First-principles data

hexagonal tantalum diboride (TaB2) (space group P6_3/mmc) / r2SCAN+rVV10 (remark: doubtful) / density of states within about 0.4 eV of the Fermi level 0.086 states/eV per atom
InScZnO4 (space group R3m), +2% uniaxial strain along [11-20] / LDA / lattice constant a 3.359 Å / lattice constant c 26.00 Å / density 5.583 g/cm³ / mean distance to the nearest neighbour 2.007 Å / shortest distance from Sc to its first shell of neighbours 1.951 Å / longest distance from Sc to its first shell of neighbours 2.111 Å